Crystal, Space group, System, Method, Remark, Result
tetragonal AuRuTa, I4mm, "Ni on the Au site, 1 in 9", DFT-r2SCAN, -, cell length a 3.302 Å; unit-cell edge length c 8.854 Å; average distance from the impurity site to the 10 nearest atoms 2.725 Å; relative change in volume per atom -1.479 %
monoclinic AlInBAs₃, Pm, -, TM, doubtful: it includes the strain energy of another functional's geometry, ΔHf 0.02 eV per atom
tetragonal Ag₃Au₁₂Mn, P4/mmm, "In on the Ag site (site 1 of 2), 1 in 6", SCAN+rVV10, -, density of states within about 0.4 eV of the Fermi energy 0.292 states/eV per atom; spin polarisation near the Fermi level -5.30 %; M_tot per cell 9.226 Bohr magnetons; maximum local spin moment 4.278 Bohr magnetons
tetragonal Al₂AuPtLa, P4/nmm, "(100)-oriented surface, 4.4 Å film", GAM, -, E_vac − EF 3.20 eV
orthorhombic Fe₂Ti₄As₃, Amm2, "(010)-oriented surface, 11.1 Å film", DFT-PBEsol, -, net spin moment 0.36 μ_B/atom
hexagonal BaSi₂ (barium disilicide), P6/mmm, "(101̄1)-oriented surface, 17.3 Å film", DFT (LDA), doubtful: it includes the strain energy of another functional's geometry, surface energy per unit area 0.54 J/m^2
ScGaN2, C2/m, -, DFT-HSE06, -, calculated minimum direct band gap 2.561 eV
monoclinic SrV₂O₆ (strontium metavanadate), C2/m, "(010)-oriented surface, 5.4 Å film", PBEsol+U, doubtful: it includes the strain energy of another functional's geometry, surface energy per unit area 0.60 J/m^2
Sb4SeTe5, Imm2, "neutral Se-on-Te antisite (site 4 of 5), 30-atom cell", DFT-HSE06, "doubtful: the cells may differ in a second way, such as a distortion that only some of them made, so their differences needn't come from the stated change", density of states within about 0.4 eV of the Fermi energy 0.443 states/eV per atom
YGa3Al2, P-3m1, "neutral Y vacancy, 36-atom cell", DFT-r2SCAN, -, average outward displacement of the defect's nearest neighbors -0.120 Å; largest displacement magnitude among host-lattice atoms 0.256 Å
Mg2HfTiN4, P2/m, "Zr substituting for Hf, 1 in 4", DFT-PBEsol, -, calculated largest spacing between adjacent energy levels near the Fermi level 0.544 eV; calculated energy separation between the highest filled and lowest empty states 0.544 eV
orthorhombic Au₈TaZr, Cmmm, -, DFT-r2SCAN, -, avg. distance from Zr to its 12 NNs 2.932 Å
RbK2Ag3Sb2, R-3m, -, DFT-r2SCAN, -, cell length a 6.210 Å; unit-cell edge length c 22.96 Å
cubic RhSrKH₆, F4̄3m, "(110)-oriented surface, 8.1 Å film", DFT (LDA), -, EA 2.23 eV
tetragonal ZnCd₂SeTe₂, I4̄m2, "(100)-oriented surface, 11.0 Å film", DFT-HSE06, -, calculated minimum direct band gap 2.022 eV
trigonal PdLi₂Br₆, P3̄1m, "neutral Li-site vacancy, 27-atom cell, from the pure elements", r2SCAN+D3(BJ), -, E_form 4.49 eV
VCoGe, Pnma, -, DFT-HSE06, -, density of states within about 0.4 eV of the Fermi energy 0.323 states/eV per atom
trigonal InBa₃Sb₂O₉, P3̄m1, -, mBEEF, -, density of states within about 0.4 eV of the Fermi energy 0.054 states/eV per atom
cubic In₂Ti₆O, Fm3̄m, "(111)-oriented surface, 19.1 Å film", r2SCAN+rVV10, -, E_vac − EF 4.48 eV
AlCuNiIr, -, "slab model of the (110) surface, about 8 Å thick, with Pt for the outermost Al", optB86b-vdW, -, density of states within about 0.2 eV of the Fermi energy 1.063 states/eV per atom
rhombohedral perovskite AlBiO₃, -, "Se on the Bi site, 1 in 8", DFT-PBEsol, "doubtful: the moment doesn't fit the electron count, so bands are partly filled on this k-mesh", calculated largest spacing between adjacent energy levels near the Fermi level 2.185 eV; calculated energy separation between the highest filled and lowest empty states 0.000 eV
Ca2Pt3InGa4, P-4m2, "neutral Ga vacancy (site 3 of 3), 30-atom cell", DFT-r2SCAN, -, density of states within about 0.4 eV of the Fermi energy 0.435 states/eV per atom
tetragonal CoLaBN, P4/nmm, "(100)-oriented surface, 9.2 Å film", DFT-r2SCAN, -, E_vac − EF 2.97 eV
tetragonal VPO₅ (vanadyl phosphate), P4/nmm, "nanosheet, 1 layer", HISS, -, calculated Eg 4.12 eV